{"compound": "La2GeCl2", "space_group": "R-3m", "system": "+0.8% biaxial strain in the (0001) plane", "method": "r2SCAN+D3(BJ)", "conduction-band effective mass [mₑ]": 0.44}
{"compound": "NiCo5Ge3", "space_group": "P6_3/mcm", "method": "GGA-PBEsol", "formation energy [eV/atom]": -0.19}
{"compound": "PbNbNO2", "space_group": "P4/mmm", "method": "r2SCAN meta-GGA", "cell parameter a [Å]": 4.025, "cell parameter along the c axis [Å]": 4.131, "D_calc [g/cm3]": 8.588, "average distance from each atom to its closest neighbor [Å]": 2.190, "shortest N nearest-neighbour distance [Å]": 2.066, "distance from nitrogen to the furthest atom in its first coordination sphere [Å]": 2.066}
{"compound": "ordered Mg0.5Cd0.5Ag", "space_group": "P4/mmm", "method": "DFT-LDA", "formation energy [eV/atom]": -0.19}
{"compound": "UAl3 (uranium trialuminide)", "space_group": "Pm-3m", "method": "GGA-PBEsol", "remark": "not the ground state", "average DOS within approximately ±0.2 eV of the Fermi level [states/eV per atom]": 1.435, "spin polarization near the Fermi level [%]": 47.58, "largest single-site spin moment (m_max) [μ_B]": 1.754}
{"compound": "BaCaMnO4", "space_group": "I4mm", "method": "HSE06 hybrid DFT", "calculated E_gap [eV]": 2.14}
{"compound": "Ag9Li", "space_group": "Pmmm", "method": "HISS", "average volume per atom [Å3/atom]": 17.6}
{"compound": "TaPt", "space_group": "Pm-3m", "method": "r2SCAN meta-GGA", "average volume per atom [Å3/atom]": 16.9}
{"compound": "In4Ga2AlAs7", "space_group": "C2", "system": "+1.6% biaxial strain in the (001) plane", "method": "HSE12s", "calculated E_gap [eV]": 0.78}
{"compound": "Hf2MoSe4Te2", "space_group": "P-6m2", "method": "r2SCAN+rVV10", "average DOS within approximately ±0.2 eV of the Fermi level [states/eV per atom]": 0.247}
{"compound": "Ta3Nb", "space_group": "Cmcm", "method": "LAK", "average DOS within approximately ±0.2 eV of the Fermi level [states/eV per atom]": 1.193}
{"compound": "V4CrCo3", "space_group": "P4/mmm", "method": "PET-OMat-S (machine-learned potential)", "formation energy [eV/atom]": -0.10}
{"compound": "LaAlO", "space_group": "P4/nmm", "method": "HSE06 hybrid DFT", "average volume per atom [Å3/atom]": 22.4}
{"compound": "Cd2Hg3ZnSe6", "space_group": "Cm", "system": "at 4 GPa", "method": "HSE06 hybrid DFT", "calculated E_gap [eV]": 0.78}
{"compound": "Co2Pt5Ni5", "space_group": "C2/m", "method": "EAM (force field)", "VRH shear modulus G [GPa]": 56.44, "Young's modulus (Voigt–Reuss–Hill average) [GPa]": 155.3, "VRH Poisson's ratio": 0.376, "vL (polycrystal) [km s⁻¹]": 4.266, "transverse sound velocity vt of the polycrystalline aggregate [km s⁻¹]": 1.903, "Debye temperature from elastic constants [K]": 276.8}
{"compound": "CH4N2Se", "space_group": "Pmc2_1", "system": "+5.4% shear strain between [100] and [001]", "method": "r2SCAN+D3(BJ)", "strain energy per atom [meV per atom]": 0.123, "shear stress component [GPa]": 0.058}
{"compound": "HfZrPdS6", "space_group": "P1", "system": "-1% biaxial strain in the (010) plane", "method": "r2SCAN+D3(BJ)", "remark": "doubtful", "hole effective mass (harmonic mean over directions) [mₑ]": 1.278}
{"compound": "MnFe3Co3", "space_group": "Fmm2", "system": "+2.4% uniaxial strain along [010], other dimensions held", "method": "HSE06 hybrid DFT", "calculated E_gap [eV]": 0.00}
{"compound": "La4PdAg3", "space_group": "Pmm2", "system": "+0.75% biaxial strain in the (001) plane", "method": "HISS+SOC", "average volume per atom [Å3/atom]": 28.9}
{"compound": "ordered BaIn2.5Al1.5", "space_group": "P-4m2", "system": "+1.5% biaxial strain in the (001) plane", "method": "r2SCAN meta-GGA", "strain energy per atom [meV per atom]": 2.771, "average in-plane normal stress (+ tensile, − compressive) [GPa]": 1.063}
{"compound": "V2CrP6", "space_group": "P6/mmm", "method": "MACE-MPA-0 (machine-learned potential)", "remark": "doubtful: it relaxed to a cell whose proportions differ from the given one's by over 8%; without LO-TO splitting", "top zone-centre optical mode [cm^-1]": 335}
{"compound": "Al6NP4As", "space_group": "P3m1", "system": "at 6 GPa", "method": "GGA-PBEsol", "average volume per atom [Å3/atom]": 18.0}
{"compound": "Na2GeMoN4", "space_group": "I-4", "method": "GGA-PBEsol", "lowest ω_opt(Γ) (< 0 if imaginary) [cm^-1]": 127.4, "average high-frequency dielectric constant": 5.650, "long-wavelength refractive index n∞ averaged over polarisation directions": 2.377}
{"compound": "Ba2SrCl6", "space_group": "P-62m", "method": "HSE06 hybrid DFT", "calculated E_gap [eV]": 5.74}